compound; symmetry; theory; remark; excess enthalpy over a mechanical mixture of C2/m SrMg₄S₅ and C2/m SrMg₄O₅ [meV atom⁻¹]
Mg₄SrS₃O₂; Cm; PBEsol; doubtful: the cell and its end members may not have kept one structure; 115.4